First-principles data

crystal	symmetry	system	theory	remark	result
WTiTe4	-	sheet	PBE	-	mean distance to the nearest neighbour 2.754 Å; height between the outermost atoms 3.698 Å; lattice constant a 3.609 Å; lattice constant b 6.324 Å; mean distance from the Ti site to its 6 nearest neighbours 2.786 Å
monoclinic Mg₃GeO₄	Cm, #8	(010)-plane biaxial strain: +3%, cell clamped out of plane	rev-vdW-DF2	-	mean distance to the nearest neighbour 2.026 Å; shortest distance from Ge to its first shell of neighbours 1.902 Å; longest distance from Ge to its first shell of neighbours 1.902 Å
hexagonal La₂TiN₂S₂	P-6m2, #187	lattice parameters set to La₂ZrN₂S₂ values	r2SCAN	-	mean distance to the nearest neighbour 2.495 Å; mean distance from the Ti site to its 3 nearest neighbours 2.144 Å
tetragonal Pb₂RuTaO₆	P4/mmm, #123	+2% [001] uniaxial strain, lateral dimensions fixed	PBEsol	-	mean distance to the nearest neighbour 2.133 Å; shortest distance from O to its first shell of neighbours 1.994 Å; longest distance from O to its first shell of neighbours 2.064 Å
monoclinic MnAu	C2/m, #12	(100)-plane biaxial strain: -1.5%, cell clamped out of plane	PBEsol	-	mean distance to the nearest neighbour 2.716 Å; shortest distance from Au to its first shell of neighbours 2.716 Å; longest distance from Au to its first shell of neighbours 2.889 Å
molybdenum(IV) sulfide	-	atomically thin sheet, biaxial in-plane strain ε = -0.8%	PBEsol	-	mean distance to the nearest neighbour 2.386 Å; height between the outermost atoms 3.135 Å; shortest distance from Mo to its first shell of neighbours 2.386 Å; longest distance from Mo to its first shell of neighbours 2.386 Å
monoclinic ZrSi₂O₆	C2, #5	+2% [100] uniaxial strain, lateral dimensions fixed	PBE	-	mean distance to the nearest neighbour 1.672 Å; shortest distance from Si to its first shell of neighbours 1.634 Å; longest distance from Si to its first shell of neighbours 1.640 Å
hexagonal KAs₄O₆Br	P6/mmm, #191	lattice parameters set to KAs₄O₆Cl values	PBE	-	mean distance to the nearest neighbour 2.098 Å; mean distance from the Br site to its 24 nearest neighbours 3.774 Å
1T-tin(IV) selenide	P-3m1, #164	+3% [1-100] uniaxial strain, lateral dimensions fixed	PBE+D3(BJ)	-	mean distance to the nearest neighbour 2.738 Å; shortest distance from Sn to its first shell of neighbours 2.738 Å; longest distance from Sn to its first shell of neighbours 2.774 Å
TiSSe	-	atomically thin sheet	PBEsol	-	mean distance to the nearest neighbour 2.435 Å; height between the outermost atoms 3.154 Å; lattice constant a 3.404 Å; lattice constant b 5.914 Å; mean distance from the Ti site to its 6 nearest neighbours 2.468 Å
cubic VFe₂Si	Fm-3m, #225	lattice parameters set to MnFe₂Si values	PBEsol	-	mean distance to the nearest neighbour 2.391 Å; mean distance from the V site to its 8 nearest neighbours 2.391 Å
orthorhombic tridymite (silicon dioxide)	C222₁, #20	(001)-plane biaxial strain: +2.4%, cell clamped out of plane	PBE	-	mean distance to the nearest neighbour 1.620 Å; shortest distance from Si to its first shell of neighbours 1.615 Å; longest distance from Si to its first shell of neighbours 1.626 Å
cubic Ta₃Au	Pm-3n, #223	lattice parameters set to V₃Au values	PBEsol	-	mean distance to the nearest neighbour 2.484 Å; mean distance from the Ta site to its 14 nearest neighbours 2.804 Å
δ2-molybdenum mononitride	-	+2% [1-100] uniaxial strain, lateral dimensions fixed	LDA	-	mean distance to the nearest neighbour 2.160 Å; shortest distance from N to its first shell of neighbours 2.160 Å; longest distance from N to its first shell of neighbours 2.165 Å
rhombohedral Er₂CuAl₃	R-3m, #166	+1.6% [0001] uniaxial strain, lateral dimensions fixed	LDA	-	mean distance to the nearest neighbour 2.814 Å; shortest distance from Cu to its first shell of neighbours 2.657 Å; longest distance from Cu to its first shell of neighbours 2.657 Å
tetragonal CdLiBi	P4/nmm, #129	lattice parameters set to MgLiBi values	PBEsol	-	mean distance to the nearest neighbour 2.983 Å; mean distance from the Cd site to its 9 nearest neighbours 3.084 Å
tetragonal MoRu	P4/mmm, #123	-	PBEsol	-	mean distance to the nearest neighbour 2.719 Å; lattice constant a 2.746 Å; lattice constant c 3.806 Å; mean distance from the Mo site to its 12 nearest neighbours 2.728 Å
hexagonal titania	P6₂22, #180	+3% shear deformation between [1-100] and [11-20]	PBEsol	-	mean distance to the nearest neighbour 1.807 Å; shortest distance from O to its first shell of neighbours 1.805 Å; longest distance from O to its first shell of neighbours 1.812 Å
tetragonal CaSn₂Pb	P4/mmm, #123	lattice parameters set to LaSn₂Pb values	PBE	-	mean distance to the nearest neighbour 3.444 Å; mean distance from the Ca site to its 12 nearest neighbours 3.445 Å
orthorhombic BaPdO₂	Imma, #74	lattice parameters set to PbPdO₂ values	PBE	-	mean distance to the nearest neighbour 2.130 Å
monoclinic Ga₃TeSe₂	Cm, #8	(001)-plane biaxial strain: -3.6%, cell clamped out of plane	PBE+D3(BJ)	-	mean distance to the nearest neighbour 2.462 Å; shortest distance from Ga to its first shell of neighbours 2.405 Å; longest distance from Ga to its first shell of neighbours 2.648 Å
rhombohedral indium	R-3m, #166	-	LDA	doubtful	mean distance to the nearest neighbour 3.043 Å; lattice constant c 6.667 Å; mean distance from the In site to its 6 nearest neighbours 3.043 Å
SnGeO4	P-3m1	+2% biaxial strain in the (0001) plane, other dimensions held	rVV10	-	mean distance to the nearest neighbour 2.080 Å; shortest distance from Sn to its first shell of neighbours 2.115 Å; longest distance from Sn to its first shell of neighbours 2.115 Å
NaLiNb2O6	R3	+0.75% shear strain between [0001] and [1-100]	PBE	-	mean distance to the nearest neighbour 1.957 Å; shortest distance from O to its first shell of neighbours 1.878 Å; longest distance from O to its first shell of neighbours 1.890 Å